Calculated properties

Crystal	Symmetry	Theory	Remark	Enthalpy of formation [eV atom⁻¹]
Al$_{8}$Co$_{2}$Fe	Immm	MACE-MPA-0 (machine-learned potential)	not the ground state	-0.34